wurtzite aluminium nitride, Ca replacing Al complexed with Li replacing Al, charge -2, spin 1/2, about Cs symmetry, nucleus: N with 3 Al at 1.82 to 1.83 Å and 1 Li at 1.98 Å, 3.07 Å from the atom with the most spin, mean of 2 alike by hybrid DFT (HSE06) -> ¹⁴N isotropic hyperfine coupling constant 2.44 MHz, ¹⁴N anisotropic hyperfine constant b (A∥ = a + 2b) 1.41 MHz, ¹⁴N NQCC -0.60 MHz, η_EFG 0.41, Voronoi spin population of the atom 0.024 electrons, s-orbital spin population in the atom's PAW sphere 0.001 electrons